Task: estimate the WC result for the (010) face of Al<sub>5</sub>P<sub>2</sub>As<sub>2</sub>Sb in Cm (film 6.0 angstroms in thickness).
Answer: ionization potential (IP) 5.2 eV